{"formula": "NaGa₄ intermetallic", "sg": "I4/mmm", "xc": "r²SCAN", "density [g/cm3]": 5.12, "signed distance to the hull of all other phases (positive above) [meV atom⁻¹]": -33, "E_coh [eV per atom]": 2.67, "density of states at the Fermi energy [per eV per atom]": 0.18}
{"formula": "Cs3NaO", "sg": "P63/mmc", "xc": "r²SCAN+rVV10", "density [g/cm3]": 2.71, "signed distance to the hull of all other phases (positive above) [meV atom⁻¹]": 50, "E_coh [eV per atom]": 2.00}
{"formula": "YHSe", "sg": "P-6m2", "xc": "r²SCAN+D4", "density [g/cm3]": 5.66}
{"formula": "copper(I) selenide (Cu₂Se)", "sg": "P4₃2₁2", "xc": "r²SCAN", "density [g/cm3]": 6.98, "signed distance to the hull of all other phases (positive above) [meV atom⁻¹]": 64, "E_coh [eV per atom]": 3.53, "experimental value": "Cu2Se (cubic C1, Fm-3m): density 6.84 g/cm³; Cu2Se (phase not stated): cohesive energy 3.34 eV per atom (heats of formation)"}
{"formula": "KNiSe2", "sg": "R-3m", "xc": "r²SCAN", "density [g/cm3]": 4.76, "signed distance to the hull of all other phases (positive above) [meV atom⁻¹]": 116, "E_coh [eV per atom]": 3.29, "density of states at the Fermi energy [per eV per atom]": 0.55}
{"formula": "HfTc4Ga", "sg": "Cmmm", "xc": "r²SCAN", "density [g/cm3]": 11.75, "signed distance to the hull of all other phases (positive above) [meV atom⁻¹]": -27, "E_coh [eV per atom]": 6.06, "density of states at the Fermi energy [per eV per atom]": 0.37}
{"formula": "C14 zirconium dialuminide", "sg": "P6₃/mmc", "xc": "PBE", "density [g/cm3]": 4.53, "signed distance to the hull of all other phases (positive above) [meV atom⁻¹]": -37, "E_coh [eV per atom]": 4.89, "density of states at the Fermi energy [per eV per atom]": 0.35, "experimental value": "density 4.56 g/cm³ (C14, MgZn2 type Laves phase, calculated from X-ray cell)"}
{"formula": "InBO₂", "sg": "P6₃/m", "xc": "r²SCAN", "density [g/cm3]": 2.97, "signed distance to the hull of all other phases (positive above) [meV atom⁻¹]": 96, "E_coh [eV per atom]": 5.48}
{"formula": "Cd2ZnTeO6", "sg": "P-1", "xc": "r²SCAN+rVV10", "density [g/cm3]": 6.70, "signed distance to the hull of all other phases (positive above) [meV atom⁻¹]": 41, "E_coh [eV per atom]": 3.78}
{"formula": "FePS", "sg": "P2₁/c", "xc": "r²SCAN", "density [g/cm3]": 4.99, "signed distance to the hull of all other phases (positive above) [meV atom⁻¹]": -22, "E_coh [eV per atom]": 4.17, "experimental value": "density 4.84 g/cm³ (arsenopyrite type, 298 K, X-ray density)"}
{"formula": "Tl2PbSb", "sg": "P4/nmm", "xc": "r²SCAN", "density [g/cm3]": 9.84, "density of states at the Fermi energy [per eV per atom]": 0.468}
{"formula": "LiTaRu₂ intermetallic", "sg": "Fm-3m", "xc": "r²SCAN", "density [g/cm3]": 11.57, "signed distance to the hull of all other phases (positive above) [meV atom⁻¹]": 60, "E_coh [eV per atom]": 5.74, "density of states at the Fermi energy [per eV per atom]": 0.77}
{"formula": "scheelite-type lithium scandium tetrafluoride", "xc": "r²SCAN", "density [g/cm3]": 3.42, "signed distance to the hull of all other phases (positive above) [meV atom⁻¹]": -9, "E_coh [eV per atom]": 5.42}
{"formula": "TiVH4", "sg": "P4/mmm", "xc": "r²SCAN", "density [g/cm3]": 4.15, "signed distance to the hull of all other phases (positive above) [meV atom⁻¹]": 2, "E_coh [eV per atom]": 3.53, "density of states at the Fermi energy [per eV per atom]": 0.26}
{"formula": "Li4RuH5", "sg": "I4/m", "xc": "r²SCAN", "density [g/cm3]": 2.80, "signed distance to the hull of all other phases (positive above) [meV atom⁻¹]": 20, "E_coh [eV per atom]": 2.87, "density of states at the Fermi energy [per eV per atom]": 0.10}
{"formula": "ScCo₂Be₃ intermetallic", "sg": "P6/mmm", "xc": "PBEsol", "density [g/cm3]": 4.86, "density of states at the Fermi energy [per eV per atom]": 0.87}
{"formula": "PbGe₂S₃", "sg": "Pnma", "xc": "r²SCAN+rVV10", "density [g/cm3]": 5.46, "E_coh [eV per atom]": 3.82}
{"formula": "NbSnSb (niobium tin antimonide)", "sg": "Fmmm", "xc": "r²SCAN+rVV10", "density [g/cm3]": 8.43, "signed distance to the hull of all other phases (positive above) [meV atom⁻¹]": 15, "E_coh [eV per atom]": 4.59, "density of states at the Fermi energy [per eV per atom]": 0.30}
{"formula": "rubidium acetylide (Rb₂C₂)", "sg": "P-62m", "xc": "r²SCAN+rVV10", "density [g/cm3]": 3.03, "signed distance to the hull of all other phases (positive above) [meV atom⁻¹]": 219, "E_coh [eV per atom]": 4.08}
{"formula": "PdHgCd₂ intermetallic", "sg": "I4/mmm", "xc": "PBE", "density [g/cm3]": 11.27, "signed distance to the hull of all other phases (positive above) [meV atom⁻¹]": 70, "E_coh [eV per atom]": 1.50, "density of states at the Fermi energy [per eV per atom]": 0.30}
{"formula": "Bi₂O₂ICl", "sg": "P4mm", "xc": "r²SCAN+rVV10", "density [g/cm3]": 7.86, "signed distance to the hull of all other phases (positive above) [meV atom⁻¹]": 12, "E_coh [eV per atom]": 3.55}
{"formula": "LaCH", "sg": "C2/m", "xc": "r²SCAN", "density [g/cm3]": 5.15, "signed distance to the hull of all other phases (positive above) [meV atom⁻¹]": -22, "density of states at the Fermi energy [per eV per atom]": 0.30}
{"formula": "LiIr2Si", "sg": "Fm-3m", "xc": "r²SCAN", "density [g/cm3]": 14.51, "signed distance to the hull of all other phases (positive above) [meV atom⁻¹]": -181, "E_coh [eV per atom]": 5.86, "density of states at the Fermi energy [per eV per atom]": 0.20}
{"formula": "Li₄PdHg₂Cd intermetallic", "sg": "I4/mmm", "xc": "r²SCAN", "density [g/cm3]": 8.25, "signed distance to the hull of all other phases (positive above) [meV atom⁻¹]": 31, "E_coh [eV per atom]": 1.90, "density of states at the Fermi energy [per eV per atom]": 0.29}